Calculated properties

- Ce1 Co2 Zn1 in Fm-3m: DFT-PBE D$_{calc}$ 8.73 g/cm3, energy above the convex hull of competing phases 149 meV/atom, atomisation energy per atom 3.96 eV/atom, total density of states (TDOS) at E$_{F}$ 0.88 per eV per atom
- aluminum orthophosphate (AlPO$_{4}$) in P6cc: r2SCAN+rVV10 E$_{form}$ -2.84 eV/atom [experiment: AlPO4 (phase not stated): formation enthalpy -1733.8 kJ/mol (single crystal, 298 K)]
- EuPtH3 in Pm-3m: DFT-r2SCAN (remark: the magnetic order is undecided) maximum local magnetic moment 6.74 μB, saturation magnetization 1.49 T, modulus of the electron spin polarization P(E$_{F}$) 23 %, energy gain of the FM state over the most stable alternative spin configuration 1 meV per magnetic atom
- NaLaZn$_{2}$Sn$_{2}$ intermetallic in P6$_{3}$/mmc: DFT-r2SCAN shear modulus G 34 GPa, modulus of elasticity in tension 80 GPa